Computed values

Fe2CoGe (space group F-43m)
functional: DFT-LDA
density of states within about 0.4 eV of the Fermi level: 0.796 states/eV per atom
spin polarisation near the Fermi level: -12.97 %
largest spin moment on one atom: 2.585 μB

NbRh$_2$Pt (space group No. 123), vanadium incorporated on the niobium sublattice, 1 in every 8 substituted
functional: DFT (PBEsol)
substitution energy: 0.8 eV

Te$_2$As$_2$S (space group No. 2), two-dimensional (2D) nanosheet, number of layers: 2
functional: HSE06+D3(BJ)
calculated band gap: 0.6 eV

IrCo$_5$Al$_2$ (space group No. 38), neutral cobalt antisite on the aluminum site (site 1 of 2), 32-atom supercell, elemental reference states
functional: DFT (PBEsol)
remark: doubtful: the cells may differ in a second way, such as a distortion that only some of them made, so their differences needn't come from the stated change
formation energy: 1.0 eV

PdNi$_5$ (space group No. 189)
functional: HSE12s
magnetic moment: 0.8 μB per atom

Co$_5$Pd (10$\bar{1}$0) (space group No. 164), thickness t = 8.8 Å
functional: HISS
remark: doubtful: the cells may be in different spin or electronic states, so their differences needn't come from the stated change
density of states within about 0.2 eV of the Fermi level: 0.164 states/eV per atom
spin polarisation near the Fermi level: 18.50 %
largest spin moment on one atom: 2.383 μB

Sc$_4$Rh$_5$In (110) (space group No. 123), thickness t = 4.5 Å
functional: DFT (PBEsol)
work function: 4.1 eV

ZnCr$_2$SnO$_6$ (space group No. 146), neutral chromium antisite on the tin site, 40-atom supercell
functional: HSE06 hybrid DFT
mean outward shift of the defect site's first shell of neighbours: -0.120 Å
largest shift of a host atom: 0.179 Å